At the SevenNet-l3i5 (machine-learned potential) level, CuAu-ordered In₀.₅Ga₀.₅Sb shows an atomic volume of 33.1 Å³/atom. At the HSE06 level, Ni3In (P63/mmc) (+1.5% biaxial strain in the (0001) plane) shows a mean density of states in a window of roughly ±0.2 eV centred on EF of 0.354 states/eV per atom, a spin polarisation near the Fermi level of -29.67 % and a largest on-site spin moment of 0.647 μB. At the SG4 level, W5Ta (P4/mmm) (-2% biaxial strain in the (001) plane) shows a mean density of states in a window of roughly ±0.2 eV centred on EF of 0.397 states/eV per atom, a strain energy of 22.71 meV atom⁻¹ and a mean in-plane normal stress in the tension-positive convention of -11.65 GPa. At the MACE-MPA-0 (machine-learned potential) level, LiGeNO (Pmmn) shows an atomic volume of 9.2 Å³/atom.